- stannite Cu2CdGeSe4: SOGGA volume 22.4 Å³ per atom